DFT results

Compound	Space group	Theory	Result
NaAsTe2	R-3m	r2SCAN+rVV10	calculated smallest direct band-gap energy E_g,dir 1.30 eV
Ag2Li7As3	Imm2	hybrid DFT (HSE06)	calculated smallest direct band-gap energy E_g,dir 1.15 eV; density 4.51 g/cm3; formation energy with respect to competing phases 24 meV atom⁻¹
tetragonal potassium azide	-	hybrid DFT (HSE06)	calculated smallest direct band-gap energy E_g,dir 5.53 eV
Bi2GeTeSe3	R3m	hybrid DFT (HSE06)	calculated smallest direct band-gap energy E_g,dir 1.15 eV
RbBr3 (rubidium tribromide)	Pnnm	hybrid DFT (HSE06)	calculated smallest direct band-gap energy E_g,dir 3.44 eV
RbBiTi2O6	R3m	hybrid DFT (HSE06)	calculated smallest direct band-gap energy E_g,dir 4.15 eV
AlLi4H3O2	R-3m	hybrid DFT (HSE06)	calculated smallest direct band-gap energy E_g,dir 5.47 eV
Rb3IF2	P-3m1	hybrid DFT (HSE06)	calculated smallest direct band-gap energy E_g,dir 3.98 eV
CdCu2SrCl6	P312	hybrid DFT (HSE06)	calculated smallest direct band-gap energy E_g,dir 3.58 eV
Au2XeSe	P4/nmm	hybrid DFT (HSE06)	calculated smallest direct band-gap energy E_g,dir 1.20 eV
SnK2Te5	I4/mcm	hybrid DFT (HSE06)	calculated smallest direct band-gap energy E_g,dir 1.06 eV
Zn2Ca3As2H4	R-3m	DFT (r2SCAN)	calculated smallest direct band-gap energy E_g,dir 1.72 eV